Calculated properties

- Al1 Bi3 In2 in P3m1: PET-MAD-S 1.6 (machine-learned potential) enthalpy of formation 0.0 eV per atom